Calculations on BaBiLiSSe2 (space group Cmcm) with SCAN (remark: doubtful: it includes the strain energy of another functional's geometry) yield an E_form of -1.3 eV/atom.
Calculations on oxygen replacing phosphorus in tetragonal Cu5AgP (space group P4/mmm) (1 in every 4 substituted) with r²SCAN yield a DOS within ~0.4 eV of E_F of 0.330 states/eV per atom.
Calculations on a (100)-oriented surface of orthorhombic MoWVGe6 (space group Fmm2) (4.6-Å-thick slab) with PET-OMat-S (machine-learned potential) yield a surface formation energy of 1.3 J/m2.
Calculations on the (110) surface of Mn2Fe3Pd3Ni2 (space group P4mm) (3.8 Å film) with HSEsol (remark: not the ground state; doubtful: it includes the strain energy of another functional's geometry) yield a surface formation energy of 1.8 J/m2.
Calculations on a (100) film of VGeSb (about 7 Å thick (on the ordered crystal's own axes), with Nb for the outermost V) with GGA-PBEsol yield a work function of 4.3 eV.
With r²SCAN, we obtain for iridium replacing titanium in ilmenite-type zinc metatitanate (space group R-3) (dopant: Ir, 12.5%) a cell length a of 5.077 Å, a unit-cell edge length c of 13.92 Å, a doped-site bond distance d_avg, averaged over the 6 nearest neighbours of 2.018 Å and a ΔV_atom/V_atom of 0.558 %.
Calculations on a slab cut parallel to the (101) plane of AuTa (thickness ≈ 12 Å, indexed as {111} in the underlying cubic cell, V substituted for the outermost Ta) with GGA-PBEsol yield a work function of 4.6 eV.
With r2SCAN+D3(BJ)-ATM+SOC, we obtain for a neutral platinum antisite on the hafnium site in tetragonal Pt9TiHf2 (space group P4/mmm) (vs. pure elements, 48 atoms/cell) (remark: doubtful: it includes the strain energy of another functional's geometry) a formation energy of 4.3 eV.
Calculations on a (001)-oriented surface of orthorhombic Ti2BN (space group Cmcm) (7.5-Å-thick slab) with GGA-PBEsol yield a DOS within ~0.2 eV of E_F of 0.597 states/eV per atom.
Calculations on the (110) surface of Ti5In4Al (space group P4/mmm) (8.3 Å film) with GGA-PBEsol yield a surface formation energy of 1.5 J/m2.
Calculations on arsenic replacing sulfur in orthorhombic MoNbSSe3 (space group Pmm2) (1 in every 4 substituted) with rVV10 yield a DOS within ~0.4 eV of E_F of 0.605 states/eV per atom.
With r²SCAN, we obtain for calcium replacing strontium (next to 4 Sn and 12 Zn) in orthorhombic Sn3Zn5Sr2 (space group Cmm2) (1 in every 6 substituted) a cell length a of 6.298 Å, a b lattice parameter of 6.307 Å, a unit-cell edge length c of 11.59 Å, a doped-site bond distance d_avg, averaged over the 16 nearest neighbours of 3.478 Å and a ΔV_atom/V_atom of -0.920 %.
With r²SCAN, we obtain for platinum replacing palladium in cubic Zn2AgPd (space group Fm-3m) (1 in every 8 substituted) a cell length a of 6.169 Å, a doped-site bond distance d_avg, averaged over the 8 nearest neighbours of 2.664 Å and a ΔV_atom/V_atom of 0.079 %.
With r2SCAN+SOC, we obtain for a neutral missing gold atom (next to 3 Au, 4 Rh and 7 Zn) in trigonal Zn4Au3Rh2 (space group P-3m1) (vs. pure elements, 36 atoms/cell) (remark: doubtful: it includes the strain energy of another functional's geometry) a formation energy of 0.8 eV.
Calculations on Fe2Co2PtNi (space group P-3m1) with HSEsol yield a magnetic moment per atom of 1.8 Bohr magnetons per atom.
With GGA-PBEsol, we obtain for Cu substituting for Ag in La5Ag (space group P4/mmm) (1 in 4) a DOS within ~0.4 eV of E_F of 1.349 states/eV per atom.